- MgV<sub>2</sub>Br<sub>6</sub> [C2/m]: rVV10 (remark: not the ground state) net spin moment 0.67 μB/atom
- monoclinic NO<sub>2</sub> [P2<sub>1</sub>/c], pressurized to 4 GPa: HSE06+D3 calculated band gap E<sub>g</sub> 4.12 eV
- In3GaSeS3 [Pm], -3% biaxial strain in the (001) plane: DFT-PBEsol (remark: doubtful: it relaxed to a cell whose proportions differ from the given one's by over 8%) calculated band gap E<sub>g</sub> 0.48 eV
- W<sub>4</sub>SeTe<sub>7</sub> [Cm], -1.6% strain applied along the [001] axis: r2SCAN+rVV10 lowest optical-branch frequency at the BZ center (negative for an imaginary mode) 21.18 cm-1
- In3AlP3Bi [Cm]: DFT-PBEsol atomic volume 26.6 Å³ per atom
- ZrVRu<sub>2</sub> [P4/mmm]: DFT-HSE06 atomic volume 15.2 Å³ per atom
- TaZr<sub>2</sub>W<sub>3</sub>C<sub>3</sub> [P3m1]: rSCAN atomic volume 13.9 Å³ per atom
- In<sub>2</sub>Al<sub>3</sub>As<sub>3</sub>P<sub>2</sub> [R3m], (0001) plane strained biaxially by +1%: DFT-HSE06 calculated E<sub>g</sub> (direct) 2.085 eV